Simulation summary

Within DFT (PBEsol), MnCs2F5 (P4/mmm) ((001) biaxial strain, ε = +1.5%) (remark: not the ground state) is found to have a lattice parameter a of 6.378 Å, a c of 4.244 Å, a D_calc of 3.999 g cm⁻³, an average nearest-neighbor distance ⟨dNN⟩ of 2.211 Å, a distance from manganese to the closest atom in its first coordination shell of 1.865 Å and a longest Mn–X distance (X = first-shell neighbor) of 1.865 Å. Experiment gives unstrained MnCs2F5 (P4/mmm) a = 6.42, c = 4.229 Å (298 K, X-ray diffraction).
FeSc4 (I4/m) was studied in r2SCAN meta-GGA, where its lattice parameter a equals 8.114 Å, its c equals 3.194 Å, its D_calc equals 3.723 g cm⁻³, its average nearest-neighbor distance ⟨dNN⟩ equals 2.684 Å, its distance from iron to the closest atom in its first coordination shell equals 2.684 Å and its longest Fe–X distance (X = first-shell neighbor) equals 2.684 Å.